Formula & Case & Functional & Remark & Isotropic ⁷³Ge hyperfine constant [MHz] & ⁷³Ge axial hyperfine parameter b (defined by A∥ = a + 2b) [MHz] \\
\hline
alpha-quartz SiO₂ & N_{O}–Ge_{Si} center, charge 0, spin 1/2, about C1 symmetry, nucleus: Ge with 3 O at 1.73 Å and 1 N at 1.80 Å, part of the defect, 1.8 Å from the atom with the most spin & r2SCAN on HSE06 geometries & the isotropic part lacks core polarization & 22.6 & -0.66 \\